Calculated properties

Formula; Space group; Functional; Colour CIELAB (L*); Colour CIELAB (a*); Colour CIELAB (b*); Colour CIELAB (C*)
Hf₂Pd₃In; Cmmm; r²SCAN; 72; 7; 9; 11
Nb₁₂MoAl₃; Pmmm; r²SCAN; 83; 0.00; 4; 4
NbVCSe2; P3m1; r2SCAN+rVV10; 72; 2; -1; 2
Ni₃PtSi₂; P4mm; r²SCAN; 77; 0.00; 3; 3
Sr5Rh14B10; Fmmm; r²SCAN; 74; 0.00; 6; 6
SrRuGa2; R-3m; r²SCAN; 82; -1; 5; 5
YPd₂Cu; I4/mmm; r²SCAN; 75; -2; -1; 2
Cs₂Ag₂Cl₅; P4/mmm; r2SCAN+rVV10; 29; 9; 8; 12
Ca₂Mg₆In₃; P6̄2m; r²SCAN; 84; 0.00; 0.00; 0.00
Ca₂GaN; P2₁/m; r²SCAN; 65; -1; 0.00; 1
VNiRh₂; P4/mmm; r²SCAN; 88; 0.00; 1; 1
Ni₂Sn₅; C2/c; r²SCAN; 86; 1; 2; 2
Ca₂NiPt₃Al₄; P4̄m2; r²SCAN; 84; -2; 3; 4
Sc₃AuC; I4/mcm; r²SCAN; 72; -6; -1; 6
VGa₁₂Al₆; R3̄; r²SCAN; 88; 0.00; 0.00; 1
HfTa2Sn; P21/m; r²SCAN; 77; 0.00; 4; 4
ThAg₅; F4̄3m; r²SCAN; 81; -1; 3; 3
Zr₆Rh₅Pd; Immm; r²SCAN; 70; 10; 10; 14
Y6Ir2Ge; Immm; r²SCAN; 77; -1; 3; 3
RuPd; P4/nmm; r²SCAN; 90; 0.00; 3; 3
YFe₄In; F4̄3m; r²SCAN; 79; -2; 7; 7
Nb₂Ni₂Ir; P4/mbm; r²SCAN; 79; 1; -3; 3
HoCo₂Si₂; I4/mmm; r²SCAN; 72; 6; 3; 6
Ta₂VMn₃; P4/mmm; r²SCAN; 82; 2; 0.00; 2